Simulation summary

Zn7Rh [Fm-3m] / OFR2 (remark: doubtful) / density of states within about 0.2 eV of the Fermi level: 0.319 states/eV per atom
Zn4SSe2Te [I-42m], -3% uniaxial strain along [001] / r²SCAN / energy relative to the unstrained cell: 3.198 meV/atom / uniaxial stress, positive in tension: -1.414 GPa
ordered SnSe0.75Te0.25 [R-3m] / LDA / calculated band gap: 0.00 eV
Ag5InGe [P4/mmm] / GGA-PBEsol / density of states within about 0.2 eV of the Fermi level: 0.342 states/eV per atom